Simulation summary

r²SCAN with HSE06 band edges run on TiSi2O6 (space group C2/c), Nd on Ti's site (remark: further charges may be stable) finished: emission linewidth at room temperature for electron capture by the 0 charge state = 0.75 eV
r²SCAN+rVV10 with HSE06 band edges run on Ge4SeS3 (space group P-1), S on Se's site, in the growth that favours it most finished: formation energy ΔEf with the Fermi level at the center of the bandgap = -0.04 eV
r²SCAN+rVV10 run on Cs3HgCl5 (space group Pnma), (001) surface, ending in Cl over Cl and 2 Cs finished: calculated surface electronic gap = 2.87 eV
r²SCAN run on In₄Sn₃O₁₂ (space group P1), self-trapped electron (remark: no self-trapped carrier was found) finished: polaron stabilization energy = 0.00 eV